First-principles data

compound & symmetry & system & theory & remark & result \\
\hline
o-Hf$_{0.5}$Zr$_{0.5}$O$_{2}$(100) on a-SiO$_{2}$ & - & Hf atom (bonded to 6 O at 2.04 to 2.21 Å; 2.1 Å from the defect's centre; 4.0 Å into the orthorhombic Hf0.5Zr0.5O2 from the interface) at an O vacancy (charge 0; 4.5 Å into the orthorhombic Hf0.5Zr0.5O2 from the interface) in a stack & r2SCAN ΔSCF on HSE06 geometries & atoms' shifts narrowly missed their lab check; one small model of the interface; the alloy is an ordered stand-in; the frozen core made Hf's shifts 21% too large in test molecules & Hf 4f BE shift vs. the same atom without the defect -0.57 eV \\
diamond-cubic Ge & Fd-3m & Bi on Ge's site next to interstitial O, net spin 1 μB at charge 0 and 0 μB at charge -1 & HISS & one charge is never the lowest (negative U); the pair isn't bound at some charges; such barriers missed their lab check, and real ones can be far lower & ΔE$_{b}$ for electron capture, q = 0 (classical, from potential energy curves along the configuration coordinate) 0.00 eV; Marcus barrier for electron capture in charge state 0 0.00 eV; nonradiative hole capture barrier in the Marcus approximation, charge state -1 before capture 0.03 eV \\
4H-SiC & P63mc & P on C's site next to a vacancy of C, on the hexagonal site of C and the quasi-cubic site of C, net spin 0 μB at charge +1 and 1 μB at charge 0 & r2SCAN & one charge is never the lowest (negative U); this method missed its lab check & (+1/0) donor level above the valence band 1.81 eV; (+1/0) donor level below the conduction band 0.80 eV \\
gaseous TeH(NiPr2)⁻ & - & doublet, in loosely held pieces, anion of: (diisopropylamido)hydridotellurium & ωB97X-D3(BJ) & - & Te Hirshfeld charge -0.74 e; integrated spin density on the Te atom (Hirshfeld partitioning) 0.00 \\
β-Si3N4 & P63/m & P on Si's site next to interstitial O, net spin 1 μB at charge -2 and 0 μB at charge -3, in a metastable form at charge -3 & HISS & one charge is never the lowest (negative U); one vibration describes it poorly; such barriers missed their lab check, and real ones can be far lower & ΔE$_{b}$ for electron capture, q = -2 (classical, from potential energy curves along the configuration coordinate) 0.91 eV; Marcus barrier for electron capture in charge state -2 0.10 eV; nonradiative hole capture barrier in the Marcus approximation, charge state -3 before capture 1.18 eV \\
Ru & Fm$\bar{3}$m, #225 & under uniaxial strain perpendicular to (100), in-plane lattice parameters fixed & r2SCAN & run without spin, though a magnetic state lies lower at the highest stress; past the first instability in r2SCAN & minimum phonon frequency over q-points commensurate with a small supercell at a tensile strain of 9% (excluding acoustic modes at Γ, imaginary given as negative) -2.06 THz; minimum phonon frequency over q-points commensurate with a small supercell at a tensile strain of 12% (excluding acoustic modes at Γ, imaginary given as negative) -3.00 THz; minimum phonon frequency over q-points commensurate with a small supercell at a tensile strain of 21% (excluding acoustic modes at Γ, imaginary given as negative) -4.17 THz \\
the reaction Ta(CO)2* → Ta(CO)* + CO* on N-terminated ε-TaN(10-11) & - & - & harmonic transition-state theory on RPBE//rev-vdW-DF2 & a lower minimum than the products' lies just after the saddle & 300 °C reverse rate constant per site at unit coverages, log10(k/s⁻¹) 13.1 \\
gas-phase dissociative electron attachment e⁻ + PtCpMe3 → PtMe3⁻ + Cp & - & - & r2SCAN-D4//ωB97X-D3(BJ) & not checked against measurements & thermodynamic energy threshold E$_{thr}$ at 0 K 1.25 eV \\
bare anatase TiO2(101) & - & surface Ti atom (bonded to 5 O, and to Cl of the adsorbate; 0.7 Å below the adsorbate-free surface's top heavy atom; one of 2 alike) beside intact adsorbed AlCl3, coverage 0.86 per nm² & PBEsol ΔSCF on r2SCAN+rVV10 geometries & its lab check passed, but had no case like this; less sure for a transition metal in a compound & Ti 2p3/2 chemical shift referenced to the substrate's own Ti 2p3/2 line -0.06 eV \\
bare CoSi2(111), ending in a Si-Co-Si trilayer & - & F atom (bonded to Si of the surface; one of 3 alike) of reacted SF4 (split into FS (on Co and Si) and 3 × F (on Si)), coverage 0.91 per nm² & PBEsol ΔSCF on r2SCAN+rVV10 geometries & not checked against measurements; other products may be lower & ΔE$_{B}$(F 1s) + Φ(adsorbate-free surface), relative to the average over 4 F bonded to S in gaseous SF$_{4}$ -3.82 eV \\
indium gallium zinc oxide (InGaZnO$_{4}$) & P2/m, #10 & N–H complex ($\mathrm{N_{O}}$–$\mathrm{H_{i}}$), ordered cation arrangement, at the O site with 2 Ga and 2 Zn nearest neighbours, mean distance 2.03 Å, net magnetization 1 μB in charge state +1 and 0 μB in charge state 0, metastable structure in charge state 0 & DD-r2SCAN & one charge is never the lowest (negative U); the pair isn't bound at some charges; such values missed their lab check & lattice relaxation energy in charge state +1, starting from the relaxed structure of charge state 0 1.22 eV; S (q = +1, from the q = 0 geometry) 45; energy of the effective phonon mode at charge +1, 1D configuration coordinate for the +1/0 transition 23 meV; lattice relaxation energy in charge state 0, starting from the relaxed structure of charge state +1 1.42 eV; S (q = 0, from the q = +1 geometry) 46; energy of the effective phonon mode at charge 0, 1D configuration coordinate for the +1/0 transition 27 meV \\
Ga single atom on freestanding graphene with a one-hexagon pore whose 6 edge atoms are singly passivated by F & - & adatom binding site, substrate supercell of 72 atoms & r2SCAN+rVV10 & - & Φ (atom side) 3.81 eV \\